DFT results

- MnFe3Si4 in R3: r2SCAN meta-GGA magnetization M 0.65 Bohr magnetons per atom
- Sr₂₂Nb₁₀O₄₇ in P1, #1: r2SCANh formation energy from the elements -3.12 eV per atom
- BaNiO₃ (barium nickel trioxide) in Pm3̄m, #221: r2SCAN meta-GGA formation energy from the elements -1.65 eV per atom
- YScO₃ (yttrium orthoscandate) in P6₃cm, #185: HSE06, on the structure from r2SCAN ion-clamped dielectric constant from the HSE06 hybrid functional 3.72
- Ni₅Os₂ in C2/c, #15, (201) facet, non-spin-polarized: r2SCAN meta-GGA surface energy γ 2.50 J/m²
- In4PS3 in I4/mmm: isotropic Eliashberg theory in PBEsol isotropic Migdal–Eliashberg critical temperature 4.5 K
- KZnAs in P6₃/mmc, #194: r2SCAN meta-GGA formation energy from the elements -0.61 eV per atom
- Na₅Mn₃Sb₂O₁₀ in P1, #1: r2SCAN+U, with PBEsol+U's ε∞ highest zone-centre vibrational frequency including the LO shift 620 cm⁻¹, static birefringence 1.859
- MgCd₂Te₃ in Cc, #9, start: r²SCAN: G0W0 from r2SCAN minimum direct G0W0 band gap (r2SCAN starting point) 2.53 eV, Eg,dir − Eg (G0W0 on r2SCAN) 0.00 eV
- InGeSe in R3̄m, #166: r2SCAN+rVV10 lattice thermal conductivity κa at 300 K from r2SCAN BTE calculations 16.17 W/m-K, phonon thermal conductivity along b at 300 K from r²SCAN Boltzmann transport calculations 16.17 W/m-K, r2SCAN BTE lattice thermal conductivity along c at 300 K 1.90 W/m-K, r2SCAN BTE mean free path Λ50 at 50% thermal conductivity accumulation at 300 K 92.9 nm, directionally averaged lattice thermal conductivity κl at 300 K for a monoisotopic composition (Peierls–Boltzmann equation, r2SCAN) 11.93 W/m-K, τ_4ph⁻¹/τ_tot⁻¹ for heat-carrying modes (r2SCAN-BTE, T = 300 K) 13.4 %
- PrBi₃Se₆ in P2₁/m, #11: r2SCAN+rVV10 shear modulus of elasticity 17 GPa, Young's modulus 45 GPa
- BeSnP₂ in I4̄2d, #122: ensemble Monte Carlo (on r2SCAN's valleys corrected by HSE06) electron velocity roll-off from the peak field Ep to 2E_p 9 %, electron peak velocity v_peak 1.167 10⁷ cm/s, E-field to attain 90% of max. electron velocity 42 kV/cm, Monte Carlo electron mobility along the field 510 cm²/Vs, electron ⟨E⟩ at 100 kV/cm 0.189 eV, mean electron velocity over the first 50 nm of travel (E = 100 kV/cm) 1.34 10⁷ cm/s
- Sr₃AlN₃ in P6₃/m, #176: r2SCAN meta-GGA formation energy from the elements -0.97 eV per atom
- SrH₂Cl₄ in Fdd2, #43: r2SCAN meta-GGA shear modulus of elasticity 3 GPa, Young's modulus 9 GPa
- CdZnSeS in R3m, #160: r2SCAN+rVV10 r2SCAN Boltzmann-transport lattice thermal conductivity κl along the best-conducting direction at 300 K 5.58 W/m-K
- MnFe₂Co₃ in P3̄m1, #164: r2SCAN meta-GGA ρ_calc 8.27 g/cc, energy relative to the most stable decomposition products 0 meV per atom, cohesive energy Ec 4.68 eV per atom, density of states at the Fermi level 0.15 per eV per atom
- PdAu₂Pb₂ in C2/c, #15: r2SCAN meta-GGA magnetization M 0.00 Bohr magnetons per atom
- Hf₄CN in Cmmm, #65: r2SCAN+rVV10 principal plasma energy ratio ħω_p,mid/ħω_p,max 0.75, solar absorptance αs (flat surface) 51 %, visible light transmission (VLT) at 10 nm film thickness 35 %, quasi-static Q_LSPR (−ε1/ε2) at 1064 nm 0.00, 1064 nm reflectivity 55 %, ΔR between polarizations at 1064 nm 16 points
- Sc3Ni2Zn3 in P-62m: isotropic Eliashberg theory in r2SCAN r2SCAN-based critical temperature within the isotropic Migdal–Eliashberg formalism 2.3 K
- Na2ZnSi3O8 in P21: HSE06 hybrid DFT formation energy from the elements -2.55 eV per atom
- Zr₂TiN₃ in Immm, #71: r2SCAN meta-GGA magnetization M 0.00 Bohr magnetons per atom
- X2-lutetium monosilicate in C2/c, #15: Boltzmann equation in r2SCAN fraction of the phonon thermal conductivity carried by interband tunneling at 300 K (r2SCAN BTE) 10.96 %, κL anisotropy (max/min) at 300 K from the r²SCAN phonon BTE 1.16, minimum over directions of the r2SCAN lattice thermal conductivity (LTC) at 300 K 3.20 W/m-K, mean relative phonon linewidth at 300 K (BTE, r2SCAN) 1.83 %, Tr(κL)/3 at 300 K from DFT (r2SCAN) and the Boltzmann transport equation 3.53 W/m-K [experimental value: thermal conductivity 5.3 W/(m K) (monoclinic C, single crystal)]
- Ti₂V₃C₄ in C2/m, #12, (201) facet: r2SCAN meta-GGA work function φ 3.75 eV
- ScMoO₄ in Pbcn, #60: r2SCAN+U calculated minimum direct band gap 1.22 eV, calculated Eg (with SOC) 1.10 eV
- Ag2ZnBr2Cl2 in Pmn21: r2SCAN+rVV10 calculated band-gap energy 2.58 eV
- D03 TaW₃: the bands' velocities (r2SCAN, with PBEsol's spin-orbit correction) unscreened plasma frequency (r2SCAN, spin-orbit corrected where applicable) 6.60 eV
- Ca3Bi2O in Cmcm: HSE06 hybrid DFT calculated band-gap energy 0.00 eV
- Ca7Tl3N2 in Cmmm: r2SCAN meta-GGA B0 47 GPa
- B2 LaAg: r2SCAN meta-GGA formation energy from the elements -0.26 eV per atom
- BaIrIn₂ in Cmcm, #63: the bands' velocities (r2SCAN, with PBEsol's spin-orbit correction) Drude plasma frequency calculated with r2SCAN 3.25 eV
- SrCaGa₄O₈ in Imm2, #44: r2SCAN meta-GGA atomic volume 13.5 Å³/atom
- Er₅Rh₂O₁₂ in C2/m, #12: Boltzmann equation in r2SCAN (remark: without scattering by electrons or spins) κL anisotropy (max/min) at 300 K from the r²SCAN phonon BTE 1.63, lowest principal lattice thermal conductivity at 300 K from the phonon Boltzmann equation with r2SCAN force constants 6.22 W/m-K, average κL (r2SCAN, 300 K) 8.01 W/m-K